Calculated properties

We ran r²SCAN+D3(BJ) on tetragonal Ge$_2$HfO$_8$Zr (space group I$\bar{4}$m2, no. 119) (+1.6% biaxial strain in the (100) plane) and found that its theoretical band gap E$_g$ is 4.86 eV.
When SrGeTe2 (space group R-3m) is calculated with DFT (r2SCAN), the theoretical band gap E$_g$ is 1.77 eV.